First-principles data

R-3m HgIn(10-14) on R-3m RbTbSe2(0001) by r²SCAN+rVV10 → shortest interfacial contact distance 2.79 Å, interface dipole 3.88 eV
Fm-3m TaN(100) on F-43m BN(110) by r²SCAN+rVV10 → shortest interfacial contact distance 2.01 Å, interface dipole -2.45 eV
PtSe₂(0001)/CaIr₂P₂(0001) by r²SCAN+rVV10 (remark: this method failed a lab check: work of separation) → ideal work of separation 1.20 J/m^2
ScTe₄ (P4/mcc) by r²SCAN+rVV10 → rigidity modulus 21 GPa, modulus of elasticity in tension 51 GPa
a-Ta₀.₇Hf₀.₃O₂.₃₅/4H-SiC insulator-semiconductor interface by r²SCAN with hybrid band edges (remark: a learned potential made the glass) → hole barrier height 2.10 eV
P4/nmm HfSiS(001) on I-42d ZnSnP2(100) by r²SCAN+rVV10 with HSE06 band edges (remark: this method failed a lab check: a barrier's change between two metals on one substrate) → n-type SBH 0.825 eV, p-type SBH 0.892 eV
Zr(0001)/AlAs(110) interface by r²SCAN+rVV10 with HSE06 band edges (remark: this method failed a lab check: a barrier's change between two metals on one substrate) → n-type SBH 0.668 eV, p-type SBH 1.31 eV
Ag(100)/SiSe₂(110) interface by r²SCAN+rVV10 with HSE06 band edges (remark: this method failed a lab check: a barrier's change between two metals on one substrate) → n-type SBH 0.317 eV, p-type SBH 2.34 eV
Ag₃PO₄(110)/ZnCr₂O₄(110) by r²SCAN+rVV10 → ideal work of separation 1.73 J/m^2, shortest interfacial contact distance 2.01 Å, interface dipole -0.421 eV
LaH₂(111)/hexagonal MoTe₂(0001) interface by r²SCAN+rVV10 with HSE06 band edges (remark: this method failed a lab check: a barrier's change between two metals on one substrate) → n-type SBH 0.534 eV, p-type SBH 0.674 eV
Sc₃InN(100)/TaN(112̄0) (P6̄2m) by r²SCAN+rVV10 → shortest interfacial contact distance 2.06 Å
Ga₀.₄₃₇₅Al₀.₅₆₂₅N–Al₀.₇₅In₀.₂₅N heterointerface on a (0001) GaN substrate by HSE06 + spin-orbit coupling (remark: this method failed a lab check: barrier for holes) → valence band step from Al0.75In0.25N to Ga0.4375Al0.5625N -0.0947 eV
Zn/GaAs(110) by r²SCAN with HSE06 band edges (remark: this method failed a lab check: a barrier's change between two contacts on one III–V crystal; this method failed a lab check: a barrier's change between two nitrides or other such compounds on Si or Ge) → n-type SBH 0.623 eV, p-type SBH 0.602 eV [experimental value: Zn on GaAs: Schottky barrier for electrons 0.81 eV (film, 1e+16 carriers per cm³, MOCVD-grown GaAs, metal deposited in UHV, I-V), Schottky barrier for holes 0.35 eV (p-type, after heat-induced Zn penetration of native oxide)]
P-43m Cu3NbS4(110) on P63mc GaN(10-10), fit 2 by r²SCAN+rVV10 with HSE06 band edges → valence band step from GaN to Cu₃NbS₄ 0.511 eV, conduction band step from GaN to Cu₃NbS₄ -0.110 eV
Pt(100)/CsHgF₃(100) interface by r²SCAN+rVV10 with HSE06 band edges (remark: this method failed a lab check: a barrier's change between two metals on one substrate) → n-type SBH 0.797 eV, p-type SBH 1.53 eV
Cu3Au(111) on Al2O3(100) (β-gallia structure) by r²SCAN+rVV10 with HSE06 band edges → n-type SBH 2.95 eV
Nb₃Se₄(101̄0)/Nb₃S₄(101̄0) by r²SCAN+rVV10 → ideal work of separation 1.91 J/m^2, shortest interfacial contact distance 2.63 Å, contact potential difference Φ(Nb₃Se₄) − Φ(Nb₃S₄) -0.0908 eV
Ti₅Si₃/Si(110), with Sn segregation by DFT (r2SCAN) → interface energy per unit area 0.839 J/m^2
Fe₄Si (I4/m) by DFT (r2SCAN) → formation enthalpy -0.12 eV/atom
CuTe(001)/hexagonal GaN(101̄0) interface by r²SCAN+rVV10 with HSE06 band edges (remark: this method failed a lab check: a barrier's change between two metals on one substrate) → n-type SBH 1.91 eV, p-type SBH 1.29 eV
Na(110)/Ta₂O₅(111) by r²SCAN+rVV10 (remark: this method failed a lab check: work of separation) → ideal work of separation 1.12 J/m^2
YZn(110)/ScNiSb(110) by r²SCAN+rVV10 → shortest interfacial contact distance 2.48 Å, interface dipole -0.183 eV
vertical WSi₂N₄/ZrSSe heterostructure of monolayers by r²SCAN+rVV10 with HSE06 band edges (remark: this method failed a lab check: barrier for holes) → valence band step from WSi₂N₄ to ZrSSe -0.645 eV
Ti(0001)/CaSb₂O₆(112̄0) by r²SCAN+rVV10 (remark: this method failed a lab check: work of separation) → ideal work of separation 5.55 J/m^2